Calculated properties

## Cu5Lu (I-4m2), Lu_{Cu}^{0} (6-fold site), under -2% of biaxial strain in the (001) plane, 24-atom cell
DFT (PBEsol) results
mean outward shift of the defect site's first shell of neighbours: 0.099 Å
largest shift of a host atom: 0.195 Å

## HfO6SnZn2 (R3), Sn_{Hf}^{0}, 40-atom cell
DFT (PBEsol) results
mean outward shift of the defect site's first shell of neighbours: 0.005 Å
largest shift of a host atom: 0.066 Å

## InGaNSb (R3m), neutral In-on-Ga antisite, 28-atom cell
DFT (PBEsol) results
mean outward shift of the defect site's first shell of neighbours: 0.135 Å
largest shift of a host atom: 0.176 Å

## ordered GaP0.5Sb0.5 (P3m1), Sb_{P}^{0}, 36-atom cell
DFT (PBE) results
mean outward shift of the defect site's first shell of neighbours: 0.200 Å
largest shift of a host atom: 0.223 Å

## Ir2MgO4 (Fd-3m), V_{Mg}^{0}, 28-atom cell
DFT (PBEsol) results
mean outward shift of the defect site's first shell of neighbours: 0.195 Å
largest shift of a host atom: 0.200 Å

## zinc-blende ZnS, V_{S}^{0}, 32-atom cell
DFT (PBEsol) results
mean outward shift of the defect site's first shell of neighbours: -0.333 Å
largest shift of a host atom: 0.333 Å

## Cd4Hg2SSe5 (P3m1), neutral Cd vacancy (site 4 of 4), 36-atom cell
DFT (PBE) results
mean outward shift of the defect site's first shell of neighbours: -0.166 Å
largest shift of a host atom: 0.251 Å

## Cu2Ru4Ta3Ti3 (P-3m1), V_{Ru}^{0} (8-fold site), 36-atom cell
r2SCAN meta-GGA results
mean outward shift of the defect site's first shell of neighbours: -0.107 Å
largest shift of a host atom: 0.173 Å

## galena (PbS) (Fm-3m), neutral S vacancy, 32-atom cell
DFT (PBEsol) results
mean outward shift of the defect site's first shell of neighbours: -0.065 Å
largest shift of a host atom: 0.065 Å

## S2SeSn2Te (P3m1), V_{Se}^{0}, 24-atom cell
PBE+D3(BJ) results
mean outward shift of the defect site's first shell of neighbours: 0.002 Å
largest shift of a host atom: 0.575 Å

## AlAs6Ga5 (P3m1), V_{Ga}^{0} (site 2 of 5), 36-atom cell
DFT (PBEsol) results
mean outward shift of the defect site's first shell of neighbours: -0.307 Å
largest shift of a host atom: 0.371 Å

## GaLaO6Sc2 (R3), V_{Sc}^{0} (site 2 of 2), 40-atom cell
DFT (PBE) results
mean outward shift of the defect site's first shell of neighbours: 0.278 Å
largest shift of a host atom: 0.394 Å

## spinel manganese thiochromite (Fd-3m), V_{Mn}^{0}, 28-atom cell
DFT (PBE) results
remark: not the ground state
mean outward shift of the defect site's first shell of neighbours: 0.008 Å
largest shift of a host atom: 0.084 Å

## 2H-LiNbS2, V_{S}^{0}, 32-atom cell
DFT (PBEsol) results
mean outward shift of the defect site's first shell of neighbours: -0.008 Å
largest shift of a host atom: 0.029 Å

## MoN (P63/mmc), neutral N vacancy, 32-atom cell
DFT-LDA results
mean outward shift of the defect site's first shell of neighbours: -0.002 Å
largest shift of a host atom: 0.055 Å

## Ge2Sc2Te5 (P-3m1), V_{Te}^{0} (next to 6 Ge), 36-atom cell
rev-vdW-DF2 results
mean outward shift of the defect site's first shell of neighbours: -0.154 Å
largest shift of a host atom: 0.155 Å

## B2 AuZn, V_{Zn}^{0}, 32-atom cell
r2SCAN meta-GGA results
mean outward shift of the defect site's first shell of neighbours: -0.044 Å
largest shift of a host atom: 0.044 Å

## beta-Nb2N (P-31m), neutral N vacancy (site 2 of 2), 27-atom cell
DFT (PBEsol) results
mean outward shift of the defect site's first shell of neighbours: 0.013 Å
largest shift of a host atom: 0.036 Å

## Mg3Zn2O5 (R-3m), neutral Mg vacancy (site 2 of 2), 40-atom cell
DFT (PBEsol) results
mean outward shift of the defect site's first shell of neighbours: 0.131 Å
largest shift of a host atom: 0.159 Å

## ordered NbS1.5Te0.5 (P3m1), V_{Nb}^{0} (6-fold site), 24-atom cell
PBE+D3(BJ) results
mean outward shift of the defect site's first shell of neighbours: 0.082 Å
largest shift of a host atom: 0.145 Å

## Cd3ZnS4 (P-43m), neutral S vacancy, 32-atom cell
DFT (PBEsol) results
mean outward shift of the defect site's first shell of neighbours: -0.257 Å
largest shift of a host atom: 0.565 Å

## alpha-elemental tin (Fd-3m), V_{Sn}^{0}, 32-atom cell
DFT (PBEsol) results
mean outward shift of the defect site's first shell of neighbours: -0.656 Å
largest shift of a host atom: 0.656 Å

## As2CCa2Y2 (P-6m2), Ca_{Y}^{0} (3-fold site), 28-atom cell
DFT (PBEsol) results
mean outward shift of the defect site's first shell of neighbours: 0.103 Å
largest shift of a host atom: 0.103 Å

## elemental iron (I4/mmm), V_{Fe}^{0}, 32-atom cell
DFT (PBE) results
mean outward shift of the defect site's first shell of neighbours: -0.018 Å
largest shift of a host atom: 0.038 Å

## tungsten sulfide selenide (P-3m1), V_{Se}^{0} (site 2 of 2), 36-atom cell
PBE+D3(BJ) results
mean outward shift of the defect site's first shell of neighbours: -0.081 Å
largest shift of a host atom: 0.092 Å

## As4Mg2SiSn (C2), V_{Sn}^{0}, under -3% of biaxial strain in the (110) plane, 32-atom cell
DFT (PBEsol) results
mean outward shift of the defect site's first shell of neighbours: -0.558 Å
largest shift of a host atom: 0.817 Å

## Ge3Si2Sn (P3m1), V_{Ge}^{0} (next to 4 Si), 24-atom cell
DFT (PBE) results
mean outward shift of the defect site's first shell of neighbours: -0.617 Å
largest shift of a host atom: 2.067 Å

## ScZn12 (C2/m), neutral Zn vacancy (14-fold site), 26-atom cell
DFT (PBEsol) results
mean outward shift of the defect site's first shell of neighbours: -0.023 Å
largest shift of a host atom: 0.081 Å

## ZnO (P42/mnm), neutral O vacancy, under +3% of biaxial strain in the (001) plane, 32-atom cell
DFT (PBEsol) results
mean outward shift of the defect site's first shell of neighbours: -0.148 Å
largest shift of a host atom: 0.233 Å

## thortveitite-type YPS, V_{Si}^{0}, 33-atom cell
DFT (PBE) results
mean outward shift of the defect site's first shell of neighbours: 0.197 Å
largest shift of a host atom: 0.589 Å

## ordered Sc0.75In0.25N (R-3m), V_{N}^{0} (next to 3 In and 3 Sc), 32-atom cell
DFT (PBEsol) results
mean outward shift of the defect site's first shell of neighbours: 0.034 Å
largest shift of a host atom: 0.085 Å

## Mo3Se3Te5W (Pm), V_{Te}^{0} (site 3 of 5), 24-atom cell
PBE+D3(BJ) results
mean outward shift of the defect site's first shell of neighbours: -0.025 Å
largest shift of a host atom: 0.095 Å